Computed values

compound; system; method; remark; CBM spin splitting (minority − majority) [eV]
heavily manganese-doped silicon (Fd-3m, 3.12% of sites substituted, 1.5×10²¹ cm⁻³); periodic charge-neutral doping, pristine r2SCAN lattice constants, SOC not included; HSE06 on r2SCAN geometries; "not checked against measurements; unreliable, as the coarse k-mesh may polarize the carriers falsely; its carriers are neither clearly free nor bound"; -0.180
AlP (F-43m) with Ge on 3.12% of the P sites (7.6×10²⁰ cm⁻³); periodic array of neutral dopants, at the undoped r2SCAN lattice, site symmetry -43m, no spin-orbit coupling; HSE06 on r2SCAN geometries; "not checked against measurements; another form is close in energy, and other methods may prefer it; unreliable, as the coarse k-mesh may polarize the carriers falsely; its carriers are neither clearly free nor bound"; 0.005